Computed values

* 1T-TiTe2 (P-3m1), (0001) surface, slab: large: r2SCAN meta-GGA adsorption energy of CH3 by r2SCAN 1.39 eV
* Co2GaGe2 (P-3m1), slab: large: r2SCAN meta-GGA (remark: +0.74 eV on another face) adsorption energy of CH3 by r2SCAN 0.53 eV
* Sc3Zr2Bi3 (P6_3/mcm), (0001) surface plane: r2SCAN meta-GGA adsorption energy of CH3 by r2SCAN -0.27 eV
* ScTaC2 (R-3m), (10-14) surface: r2SCAN meta-GGA adsorption energy of CH3 by r2SCAN 0.19 eV